Simulation summary

When the (111) facet of fcc ruthenium (13.0 Å thick film) is calculated with PBE, the density of states within about 0.2 eV of the Fermi energy is 1.228 states/eV per atom. We ran PBEsol on the (112̄0) facet of MgCdTe₂ (#160) (11.4 Å thick film) and found that its specific surface energy is 0.3 J m-2. We ran revPBE on the (101̄0) facet of Al₂InGaO₆ (#164) (5.4 Å thick film) and found that its E_vac − E_CBM is 4.1 eV. We ran MACE-MPA-0 (machine-learned potential) on the (100) facet of NbMnGe₄ (#12) (16.8 Å thick film) and found that its specific surface energy is 0.8 J m-2.